DFT results

## triclinic Na$_{2}$Cu$_{2}$NpTe$_{4}$ [P-1, triclinic]
r²SCAN+rVV10 results
sizes of spin moments (with spin-orbit coupling, Np): 3.17 μB